Calculations on a Nb substitutional on Zr complexed with F in an interstitial position in monoclinic ZrO₂ (charge +1, spin 1/2, about C1 symmetry, nucleus: Nb with 7 O at 1.91 to 2.33 Å, part of the defect, 3.91 Å from the atom with the most spin) with PBEsol on HSE06 geometries (remark: a lower, rearranged state exists) yield a Voronoi spin population of the atom of 0.000 electrons.
With RPBE//rev-vdW-DF2, we obtain for the reaction Ru(OH)* → RuO* + H* on Al/Ru-terminated RuAl(110) an intrinsic activation energy of the surface step, from the adsorbed reactant of 1.21 eV.
With RPBE ΔSCF on r²SCAN+rVV10 geometries, we obtain for a Cl atom (bonded to S; one of 2 alike) of intact adsorbed SOCl2 on (0001) face of ruthenium with 25% of its hcp hollows filled by oxygen in a 2×2 superstructure (coverage 0.99 per nm²) (remark: at best metastable, as a reacted form is lower) a binding energy of the Cl 2p3/2 photoemission line (zero at the Fermi level, calibrated using one measured line) of 198.27 eV.
With HSE, we obtain for Hf in an interstitial position in ZrSiO₄ (I4₁/amd) (in the lowest form on its migration path) (remark: not checked against measurements) a relaxation volume for q = +4, E_F at the VBM of 18.6 Å3 and a charge-state +4 relaxation volume, Fermi level pinned to the conduction band edge of 36.3 Å3.
With RPBE//rev-vdW-DF2, we obtain for Si₂H₆* dissociation to 2 SiH₃* on NiSi(111) (mixed Ni/Si termination) with a PF₃ coverage of 2.6 nm⁻² (1.16 nm² cell) (remark: the surface itself rearranges; the layer rearranges into a higher form than its reference, and a lower one may exist; it binds differently on the clean surface) a ΔE_TS relative to the clean surface (gas-phase reference for both) of 0.52 eV.
Calculations on a Bi substitutional on Ti in anatase TiO₂ (charge 0, spin 1/2, about D2d symmetry, nucleus: O with 3 Ti at 1.88 to 2.04 Å, 4.35 Å from the atom with the most spin, mean of 4 alike) with HSE (remark: this charge is never the stable one) yield a ¹⁷O A-tensor eigenvalue of smallest magnitude of -2.92 MHz, a ¹⁷O principal hyperfine coupling constant (middle by magnitude) of -2.97 MHz, a ¹⁷O HFC principal value A_ii (greatest in magnitude) of -9.82 MHz and a core-polarisation term of the isotropic ¹⁷O HFCC of 1.72 MHz.
With DLPNO-CCSD(T)/CBS//B3LYP-D4 plus ωB97M-V/SMD solvation with no outer waters, we obtain for the reaction [Ge(H₂O)₄]²⁺ + H₃SiO₄⁻ ⇌ [Ge(H₃SiO₄)(H₂O)₃]⁺ + H₂O in aqueous solution (ligand, in any protonation state: silicate) (remark: the same calculation in ωB97M-V/SMD missed its lab check; the method's mean absolute error on like measurements is 9.5 log units) a binding constant expressed as log10 K at 25 °C of 24.4.
Calculations on the sublimation 1/4 K4(OSiMe3)4(s) → KC3H9OSi(g) (molecular crystal, space group F-43c, 2 formula units per primitive cell) with rev-vdW-DF2 (remark: this method missed its lab check on differences between like compounds; probably too high, as the crystal has no thermal expansion or disorder) yield a molar entropy of sublimation at T = 298 K and p = 1 bar of 207 J/(mol K).
Calculations on Si₃N₄/Si(001) interface with a nearby nitrogen vacancy (0.3 Å into the amorphous Si3N4 from interface 1) with TASK (remark: one site in one model; the carrier is trapped on other atoms nearby; the defect moves or rebonds away from this site; the same calculation in HSE06 missed its lab check) yield a (0/-1) charge transition level above the Si VBM of 0.38 eV.
With r²SCAN+rVV10, we obtain for a gain peak (mostly the O-H stretch of hydrogen-bonded OH bonded to Si) in the infrared difference spectrum (after less before, reacting groups only, field normal to the surface, 20 cm-1 line width) of the step O-H* + HfCl4 → O-HfCl3* + HCl on OH-terminated Si(111) (one OH per surface Si atom) (1.2 nm² cell) (remark: an idealized termination; the product may have lower forms) a harmonic normal-mode frequency of 3552 cm⁻¹.
With G0W0@ωB97X-D3(BJ)//ωB97X-D3(BJ), we obtain for gaseous Ru(acac)(cod) (name: (acetylacetonato)(1,5-cyclooctadiene)ruthenium) (remark: not checked against measurements) a vertical ionization energy from occupied level 43 (counted from the HOMO, degenerate levels as one) of 31.1 eV.
With HSE, we obtain for Ga on Al's site near the interface of Al2O3 on GaN(0001) (4.9 Å into the amorphous Al2O3 from interface 2, the N face, (000-1), of GaN against Al2O3, at a site bonded to 5 O) (remark: one site in one model) a net spin moment of the cell at charge -2 of 0.00 μ_B, a Ga–O bond length, the shortest bond of the Ga atom, in charge state -2 of 1.901 angstrom and an IAO-based partial atomic charge on Ga at total charge -2 of 0.60 e.
With r²SCAN, we obtain for an In atom (bonded to 5 O; 3.50 Å from the defect) at an O vacancy with one H 2.1 Å away (charge -1; as H on metal; the missing O was bonded to 1 In and 2 Ga; the metals nearest to the vacant site are Ga at 1.4 Å, In at 1.7 Å, Ga at 2.5 Å, Ga at 3.4 Å and Ga at 3.4 Å) in amorphous In-Ga oxide (In:Ga = 1:1) (remark: such values missed their lab check, which had only other elements; a learned potential made the glass; the structure isn't a minimum in HSE06; metals trap two of the electrons, and in HSE06 such forms are almost never as stable as charge +1) a ¹¹⁵In C_Q of 122 MHz and an electric-field-gradient (EFG) asymmetry η of 0.54.
Calculations on an In atom (bonded to 6 O; 3.79 Å from the defect) at interstitial H (charge +1; as a hydroxyl; nearest metals Zn at 2.4 Å, Zn at 2.5 Å, Zn at 2.5 Å, In at 2.6 Å and Zn at 2.6 Å) in In-Zn-O in the amorphous phase (In:Zn at. ratio 1:2) with r²SCAN (remark: not checked against measurements; a learned potential made the glass; without the cell's charged background, about 0.2 eV higher per unit of positive charge; with the core hole its sign may differ) yield an initial-state In 1s core-level binding energy shift relative to the In average in the defect-free film of 0.22 eV and a change in the atom's initial-state In 1s binding energy on introducing the defect of 0.01 eV.
Calculations on a N-on-B antisite defect complexed with a B vacancy in hexagonal BN (at the measured lattice, charge 0, spin 1/2, about Cs symmetry, nucleus: B with 3 N at 1.39 to 1.49 Å, 1.39 Å from the atom with the most spin) with r²SCAN on HSE06 geometries (remark: in a test radical the isotropic part was over 25% off the all-electron value) yield an isotropic ¹¹B hyperfine coupling constant of 5.83 MHz and a dipolar hyperfine coupling T of ¹¹B (A∥ = a_iso + 2T) of 5.93 MHz.
Calculations on a Ba substitutional on Hf complexed with Li in an interstitial position in monoclinic HfO₂ (P2₁/c) (charge 0, spin 1/2, about C1 symmetry) with DD-PBE0 on HSE06 geometries (remark: this charge is never the stable one) yield a total spin population on the Ba atoms of 0.01 electrons, a total spin population on the Hf atoms of -0.03 electrons, a total spin population on the Li atoms of 0.00 electrons and a total spin population on the O atoms of 1.02 electrons.
With binary-encounter-Bethe (BEB) theory on G0W0 levels//ωB97X-D3(BJ), we obtain for gaseous Sn(CH2tBu)Cl3 (name: trichloro(neopentyl)tin) (remark: not checked against measurements) an electron-impact total ionization cross section (TICS) at 12 eV of 0.238 Å², an electron-impact total ionization cross section (TICS) at 15 eV of 3.36 Å², an electron-impact total ionization cross section (TICS) at 20 eV of 10.1 Å², an electron-impact total ionization cross section (TICS) at 30 eV of 19.4 Å², an electron-impact total ionization cross section (TICS) at 50 eV of 26.6 Å² and an electron-impact total ionization cross section (TICS) at 70 eV of 27.8 Å².
Calculations on the second intermediate in the aqueous cleavage of the Si-Ge bond of SiH3-GeH3 (a cluster model of SiGe) by NH2O⁻ (3 further explicit waters, etchant at 1 mol/L, associative path; at this point: with the bond broken and a new group on the center) with B3LYP-D4/C-PCM yield an internuclear distance of the scissile Si–Ge bond to the leaving group of 3.800 angstrom, an internuclear separation R(Si–O) of the new bond of 1.689 angstrom and an entering group–reaction centre–leaving group bond angle of 157 deg.
With r²SCAN+rVV10, we obtain for the reaction O-Y(C5H5)2* + H2O → O-Y(C5H5)(OH)* + CpH (co-reactant's ligand exchange; following O-H* + YCp3 → O-Y(C5H5)2* + CpH; the grafted Y is bonded to one O and one OH of the surface) on α-cristobalite SiO2(101) with 4.9 single silanols per nm² (1.63 nm² cell) (remark: this method missed its lab check on barriers; the path ends above the lowest product, and the step's own rise may be far lower) an overall E_a (max. rise from any state to a later state, incl. desorption) of 1.87 eV.
With harmonic transition-state theory on rev-vdW-DF2, we obtain for the surface step Si₃H₈* + F* → SiH₃SiH₂SiH₂* + HF* on the Si-terminated (112) surface of tetragonal WSi₂ with 14.5 pre-adsorbed F per nm² (1.24 nm² cell) (remark: this method missed its lab check on clean surfaces' barriers; the surface itself rearranges; the layer rearranges into a lower form than its reference; the layer rearranges into a higher form than its reference, and a lower one may exist; the layer has a lower arrangement that the search missed; may include a further rebuilding of the surface) a log10 of the reverse reaction rate per site in s⁻¹ at unit coverages and 300 °C of -3.4.
With G0W0@ωB97X-D3(BJ)//ωB97X-D3(BJ), we obtain for gaseous NbCl5(SMe2) (name: pentachloro(dimethyl sulfide)niobium) (remark: not checked against measurements) a vertical ionization energy from occupied level 7 (counted from the HOMO, degenerate levels as one) of 13.2 eV, a vertical ionization energy from occupied level 8 (counted from the HOMO, degenerate levels as one) of 13.5 eV, a vertical ionization energy from occupied level 9 (counted from the HOMO, degenerate levels as one) of 13.7 eV, a vertical ionization energy from occupied level 10 (counted from the HOMO, degenerate levels as one) of 13.9 eV, a vertical ionization energy from occupied level 11 (counted from the HOMO, degenerate levels as one) of 15.2 eV and a vertical ionization energy from occupied level 12 (counted from the HOMO, degenerate levels as one) of 15.6 eV.
Calculations on a bilayer of ZrSSe (Se-Zr-S from the bottom) on ZrSSe (S-Zr-Se from the bottom) in AbC AcB stacking (sites lettered from the bottom, anions in capitals) with rev-vdW-DF2 (remark: not checked against measurements; sensitive to the choice of valence shells) yield a vertical distance between the nearest atomic planes of adjacent layers of 3.068 angstrom.
Calculations on a Cd substitutional on Ga complexed with a S substitutional on N in wurtzite GaN (charge 0, Cs symmetry) with PBEsol at r²SCAN's lattice yield an average S–Ga bond length over 3 bonds to the defect S of 2.222 angstrom.
Calculations on Nb/GaSe monolayer with one upper-face Se monovacancy (one Nb atom, no substrate) with rev-vdW-DF2 on r²SCAN+rVV10 geometries (remark: the same calculation in r2SCAN+rVV10 missed its lab check) yield an E_bind at the most favourable binding site, free-atom reference, positive when bound of 6.13 eV, a transition-state energy relative to the isolated atom, for passage through the sheet of -2.43 eV, a most favorable site energy, adatom on the perfect sheet as reference of -4.46 eV and a relative energy of the pass-through transition state (zero: adatom on pristine sheet) of -0.76 eV.
Calculations on interstitial O at the metastable form of the coincidence interface of Al-terminated θ-CuAl2(001) with N-terminated WC-type TaN(0001) (one solute atom per 1.08 nm², matched at 3:15 surface cells, rotated by 15°, TaN strained by 0.1% and -3.7%) with r²SCAN (remark: not checked against measurements; an idealized interface, with no sites tried inside the TaN; the clean interface may be only metastable; a lower structure may exist) yield an E_seg at the most stable site, relative to a bulk CuAl₂ interstitial site (negative = bound) of -0.73 eV.
With HISS, we obtain for H interstitial in amorphous In-Al-Zn-O (In:Al:Zn = 3:1:2) (Fermi level at the conduction band minimum, against ½H2) (remark: a learned potential made the glass; not checked against measurements) a sample-to-sample standard deviation of E_form at the most favourable site, charge state +1 of 0.14 eV and a standard deviation among samples of the energy of formation at the energetically most favourable site for charge -1, considering only hydridic H at charge -1 of 0.15 eV.
With HSE, we obtain for an As substitutional on Si complexed with N in an interstitial position in 4H-SiC (in its lowest form at each charge) (remark: not checked against measurements) an Ω_rel at q = 0 of 11.9 Å3, a slope of the defect formation energy versus biaxial strain in the (001) plane (tensile positive) for charge state 0 of -436 meV/%, a lowest slope of formation energy vs. tensile strain among defect orientations, uniaxial stress along [100], charge 0 of -245 meV/% and a strain derivative of the defect formation energy for uniaxial stress along [100] (tensile strain positive), charge state 0, maximum over defect orientations of -48 meV/%.
Calculations on the reaction NiCl2* → NiCl* + Cl* on Ni-terminated δ-Ni2Si(100) (axes b < a < c) precovered with 5.7 Cl per nm² (1.05 nm² cell) with RPBE//rev-vdW-DF2 (remark: an adsorbed state may be short-lived; it may split as it lands; the saddle has no imaginary mode on a rigid slab) yield an intrinsic activation energy of the surface step, from the adsorbed reactant of 0.80 eV.
Calculations on Al-O bond breaking by HCl(aq) in Al₂O₃ modeled as an AlCl₂(H₂O)-OAl(OH)₂(H₂O) cluster (3 further explicit waters, etchant at 1 mol/L, its parts already together, a path on which the metal first binds the new group) with B3LYP-D4/C-PCM (remark: this method missed its lab check; the metal has fewer neighbors than in many solids, so may react far more easily than its film; the metal may hold too few waters; ωB97M-V's barriers on metals are below measured ones; forms with a further bridge, which can be much lower, were left out) yield an increase in Gibbs energy at 25 °C across the pair of points setting the barrier in ωB97M-V of 71.2 kJ mol⁻¹.
With B3LYP-D4/C-PCM, we obtain for the fourth intermediate in the aqueous cleavage of the Si-O bond of SiF3-OSiH3 (a cluster model of SiO2) by NH2OH (by its O) (3 further explicit waters, etchant at 1 mol/L, associative path; at this point: adduct) an internuclear distance of the scissile Si–O bond to the leaving group of 1.796 angstrom.
With HSE, we obtain for a Cr substitutional on La in A-type La₂O₃ (net spin 0 μB at charge +3 and 1 μB at charge +2) (remark: such values missed their lab check) a luminescence band width at 0 K for capture of an electron by the defect with charge +3 of 0.48 eV.
With r²SCAN+rVV10//rev-vdW-DF2, we obtain for chd adsorbed on Mo(110) precovered with 2.3 acac per nm² (1.75 nm² cell, acac: acetylacetonate, chd: 1,3-cyclohexadiene) (remark: the same calculation in rev-vdW-DF2 missed its lab check on clean surfaces; the layer has a lower arrangement that the search missed; the clean surface's cell may differ in width) a change in adsorption energy relative to the clean surface (positive = weaker binding) of 1.09 eV.